Simulation summary

compound & space group & case & functional & remark & surface energy [J/m2] \\
\hline
In$_{3}$P$_{2}$Sb & P3m1 & (11-20) face, 8.6-Å-thick slab & PBEsol & - & 0.49 \\
Fe$_{4}$Co & I4/mmm & (001) face, 21.1-Å-thick slab & WC & doubtful: it includes the strain energy of another functional's geometry & 3.04 \\